Computed values

Calculations on Mn2NaN3 (Cmc21) with DFT-r2SCAN yield a net magnetization of 0.00 Bohr magnetons per atom.
Calculations on Sn5Cd2Hg3Cu10S20 (31-2) (C2) with DFT-r2SCAN yield a surface energy σ of 0.47 J/m2.